First-principles data

Calculations on the Zn_{Si}-Ga_{Si} complex in diamond cubic Si in Fd-3m, #227 (charge 0, spin 1/2, about Cs symmetry, nucleus: Si with 1 Zn at 2.32 Å and 3 Si at 2.33 to 2.36 Å, 4.06 Å from the atom with the most spin) with DD-PBE0 on HSE06 geometries (remark: probably depends on the cell's size) yield a ∫(ρ↑ − ρ↓) dV over the atom's Voronoi cell of 0.004 electrons.